Calculated properties

crystal  system  theory  remark  result
vacuum-separated HfO<sub>2</sub> (001) slab containing 7 cation planes and constructed from the non-centrosymmetric orthorhombic structure (space group Pca2_1)  c as the polar axis, unpassivated, surface polarity assigned as cleaved  r2SCAN+rVV10  not checked against measurements; the film left that phase as it relaxed, and what it became depends on the search  average bond length d<sub>avg</sub> in cation layer 1 counted from the face on the positive side of the polarization 2.052 Å; average bond length d<sub>avg</sub> in cation layer 2 counted from the face on the positive side of the polarization 2.112 Å; average bond length d<sub>avg</sub> in cation layer 3 counted from the face on the positive side of the polarization 2.119 Å; average bond length d<sub>avg</sub> in cation layer 4 counted from the face on the positive side of the polarization 2.119 Å; average bond length d<sub>avg</sub> in cation layer 5 counted from the face on the positive side of the polarization 2.117 Å; average bond length d<sub>avg</sub> in cation layer 6 counted from the face on the positive side of the polarization 2.086 Å
substrate-free ZrO<sub>2</sub> film 2 cation layers thick, cut parallel to the (111) plane of the monoclinic P21/c crystal  each surface carrying 4 added H<sub>2</sub>O per 49 Å²  r2SCAN+rVV10  not checked against measurements  mean nearest-neighbor cation–anion distance in cation layer 1 from the surface (two-face average) 2.142 Å